compound; system; theory; remark; transition level above valence band of bixbyite In2O3 (+5/+4) [eV]
an O vacancy with added N near the interface of amorphous Al2O3 on bixbyite In2O3(001); 4.7 Å into the bixbyite In2O3 from interface 1; HISS; "one site in one model; the passivant doesn't stay bonded at the defect; the defect moves or rebonds away from this site; includes a wider rearrangement of the stack; the same calculation in HSE06 missed its lab check"; 0.07